When a free-standing (100) film of 2 cation layers cut from α-PbO2-type (Pbcn) TiO2 (indexed on a 4.5 × 5.5 × 4.9 Å cell, bare) is calculated with one-shot HSE06 on r2SCAN+rVV10 orbitals and geometries (remark: not checked against measurements; these methods wrongly put other TiO2 phases below rutile), the bulk energy of the corresponding polymorph with respect to rutile (P42/mnm) is -8.7 meV per cation.

When an O vacancy with added H near the interface of amorphous Al2O3 on amorphous InGaZn4O7 (0.2 Å into the amorphous InGaZn4O7 from interface 2) is calculated with DFT (r2SCAN) (remark: one site in one model; the passivant doesn't stay bonded at the defect; this method missed its lab check), the O-H bond length, charge state +3 is 0.968 Å, the harmonic wavenumber of the O-H stretching vibration for charge state +3 is 3710 cm-1, the anharmonic O-H stretch wavenumber, charge state +3 is 3537 cm-1, the harmonic ν̃(O–D) for defect charge +3 is 2701 cm-1 and the anharmonic ν(O-D), q = +3 is 2608 cm-1.

We ran ωB97M(2)//PBE0-D3(BJ) on the gas-phase reaction Zn(MeCp)2 → Zn(MeCp) + MeCp (remark: not checked against measurements) and found that its bond-breaking enthalpy at 298 K is 248.0 kJ/mol.

When single-layer GeS with the SnS-type structure (biaxially strained by +4%, initialized in a polar state and then relaxed) is calculated with DFT (LDA) (remark: not checked against measurements), the armchair lattice constant is 4.123 Å, the unit-cell length along the zig-zag direction is 3.864 Å, the thickness measured from the bottom atomic plane to the top atomic plane is 2.41 Å, the cation off-centering along the armchair direction is 0.440 Å, the in-plane electric polarisation (P_2D) is 375 pC/m and the cation effective charge over the full polar displacement is 4.2 e.

We ran HISS + transition-state theory with r2SCAN prefactors on a-In-Ga-Zn-O (In:Ga:Zn = 3:2:1) containing an H_i defect (174-atom supercell, sample 6) (remark: a learned potential made the glass; the activation energy is too high, to judge by measurements) and found that its log10 of the defect diffusion coefficient in cm²/s for charge state +1 at 100 °C is -20.8, its log10 of the defect diffusion coefficient in cm²/s for charge state +1 at 200 °C is -16.6, its log10 of the defect diffusion coefficient in cm²/s for charge state +1 at 300 °C is -13.9 and its log10 of the defect diffusion coefficient in cm²/s for charge state +1 at 400 °C is -12.0.

We ran r2SCAN+rVV10 on Ca-substituted polar orthorhombic HfO2 with Ca on 3.12% of cation sites and 1.56% of the O sites vacant to compensate it (film orientation (001), 0% biaxial strain, Hf31CaO63 simulation cell, one quasi-random structure) and found that its effective coordination number of Ca is 5.9, its mean bond distance of Ca to its bonded neighbours is 2.293 Å, its effective coordination number of Hf is 6.7, its mean bond distance of Hf to its bonded neighbours is 2.128 Å, its effective coordination number of O is 3.4 and its mean bond distance of O to its bonded neighbours is 2.130 Å.

We ran DFT (PBEsol) on the antipolar Pbca polymorph of HfO2 containing 3.12% tantalum in its cation sublattice and 1.56% nitrogen in its anion sublattice (no applied stress, one SQS realization with cell contents Hf31TaO63N) (remark: not checked against measurements) and found that its minimum pseudocubic lattice parameter is 4.988 Å, its intermediate-length cell edge in the pseudocubic setting is 5.045 Å and its longest cell edge in the pseudocubic setting is 5.214 Å.

We ran r2SCAN on r2SCAN+rVV10 geometries on an O atom (bonded to N and Si of the surface) of adsorbed atomic O on amorphous Si3N4 with areal densities of 4.3 × 10¹⁴ NH2/cm² and 4.3 × 10¹⁴ NH/cm² (adsorbate coverage of 0.86 per nm²) (remark: one small patch, and a learned potential made the glass; the surface is metastable, as it has a lower form; a bond of the surface opens; less sure, as electrons probably drifted into a level that the hole pulls down) and found that its net Bader charge of the core-ionized oxygen atom, core-hole charge included is -0.60 e and its number of electrons gained by the adsorbate on core-hole formation from Bader analysis, which overestimates the charge transfer is 0.56.

We ran r2SCAN on r2SCAN+rVV10 geometries on the reaction Si-O + H2 → Si-H + H-O of one molecule with one Si-O bond in organosilicate glass (SiCOH) in porous form (methyl:Si = 2:3, cell formula Si27C18O45H54) (at a typical Si–O–Si linkage of 143°, breaking bond 1.61 Å, target Si bonded to 4 O, leaving O to 2 Si) (remark: barely checked against measurements; the glass is a bond-switching model; probably about 0.2 eV too low, to judge by coupled cluster on molecules) and found that its saddle-point energy (isolated molecule + pristine glass taken as zero) is 2.76 eV and its Ea (from the molecule's lowest state next to the bond) is 2.78 eV.

We ran DFT (PBEsol) on zincblende AlN with 8.33% Sc cation substitution (no applied stress, one SQS realization with cell contents Al44Sc4N48) (remark: not checked against measurements) and found that its relative energy (wurtzite phase = 0) is 56.0 meV per formula unit.

When individual Zn atom on a free-standing 1H-WS2 membrane with a defect cut from its upper face by removing one W and three S atoms bonded to it is calculated with HSE06+rVV10 on r2SCAN+rVV10 geometries (remark: the same calculation in r2SCAN+rVV10 missed its lab check), the binding energy at the global-minimum site with respect to the free atom, positive if bound is 1.66 eV, the ΔETS for atom permeation, referenced to the gas-phase atom is -1.50 eV, the most favourable site energy, adatom on the perfect sheet taken as zero is -1.46 eV and the energy relative to an adatom on the pristine sheet at the transition state for passing through is -1.31 eV.

We ran DD-PBE0 on HSE06 geometries on the point defect Zr(Si) in low quartz (silica) (charge -1, spin 1/2, about C2 symmetry, nucleus: Zr with 4 O at 2.00 to 2.02 Å, part of the defect and with the most spin) (remark: a lower, rearranged state exists) and found that its Voronoi spin population of the atom is 0.678 electrons.

We ran PBEsol on r2SCAN geometries on an added Ru atom in a-Zr2Al2O7 (charge state +3, EF at midgap, averaged over the lowest-energy site of each cell) (remark: not checked against measurements; a learned potential made the glass) and found that its solution energy referenced to bulk Ru is 3.04 eV and its solution energy relative to a free ruthenium atom is -4.73 eV.

We ran hybrid DFT (HSE06) on an interstitial N2 molecule in amorphous Ga-Zn oxide (Ga:Zn = 5:1) (at a site beside a void where it rests at charge 0 as an N2 molecule, with N bonded to no metal, and N bonded to Ga at 2.27 Å, Fermi level at the conduction band minimum, against N2 gas) (remark: a learned potential made the glass; not checked against measurements; without dispersion; one site in one model) and found that its energy required to form the defect in charge state 0 is 1.24 eV.

When an O atom (neighbours Ga at 1.84 Å (which has 3 O), Ga at 1.92 Å (5 O), In at 2.21 Å (6 O); 2.84 Å from the defect) at an O vacancy (charge +1; the missing O was bonded to 1 Ga and 2 Zn; nearest metals Ga at 1.8 Å, Zn at 2.0 Å, Zn at 2.4 Å, Zn at 3.5 Å and Zn at 3.7 Å) in amorphous 1:1:2 indium-gallium-zinc oxide is calculated with LAK on r2SCAN geometries (remark: not checked against measurements; a learned potential made the glass; this form is never the stable one in HSE06), the isotropic ¹⁷O hyperfine constant a_iso is -68.2 MHz, the ¹⁷O hyperfine coupling Axx (smallest-magnitude principal value) is -55.5 MHz, the intermediate-magnitude principal value of the ¹⁷O hyperfine tensor is -56.2 MHz and the ¹⁷O HFC tensor principal value of greatest magnitude is -92.9 MHz.

We ran PBE0-D3(BJ)//ωB97X-D3(BJ) on the gas-phase dissociative electron attachment e⁻ + MoCl2I → MoClI + Cl⁻ (remark: not checked against measurements) and found that its thermochemical threshold Eth(0 K) is 0.39 eV.